Computed values

SevenNet-0 (machine-learned potential) predicts that ordered Ga0.8Al0.2P0.4Sb0.6 in R3m has a ΔEf of -0.22 eV atom⁻¹.

BEEF-vdW gives AuNi2In in I-4m2 a lowest q = 0 optical phonon frequency ν_opt (minus sign if imaginary) of 107.5 cm^-1.

G0W0+BSE predicts that alpha-cristobalite SiO2 in P41212 (+1% biaxial strain in the (001) plane) has a lowest direct exciton binding energy of 1.321 eV and a refractive index at 589 nm including excitonic effects of 1.464. Measurements on unstrained SiO2 (keatite, P41212) find a refractive index of 1.52 (at 589 nm, mean index). Measurements on unstrained SiO2 (α-quartz, P3121) find an exciton binding energy of 0.6 eV (single crystal, approximate, absorption edge minus first exciton peak).

HSE06 predicts that TlPd5As in P4/mmm has a calculated E_gap of 0.00 eV.

PBEsol predicts that MgAgAl4 in C2/m (remark: without LO-TO splitting) has a maximum zone-center phonon frequency (no LO-TO splitting) of 308 cm^-1.

PBEsol+SOC gives NaRhS2 in P-3m1 a harmonic mean of the directional hole effective masses of 1.305 m_0.

AM05 predicts that NaGeH in P21/m (on the lattice of NaSnH) has a lowest q = 0 optical phonon frequency ν_opt (minus sign if imaginary) of 63.03 cm^-1.

HSE06+D3(BJ) gives MgVPO2F8 in Cm a V/N of 13.7 Å³/atom.

TPSS gives RbBeP in P63/mmc an electron band mass of 0.35 m_0.

LAK gives ordered AgInSe0.5Te1.5 in C2 a harmonic mean of the directional hole effective masses of 0.208 m_0.

r²SCAN gives LaRuRh in Imma a D(E) averaged from about 0.2 eV below to about 0.2 eV above EF of 0.710 states/eV per atom.

PBEsol predicts that Zr2AlC in R-3m has a ΔEf of -0.69 eV atom⁻¹.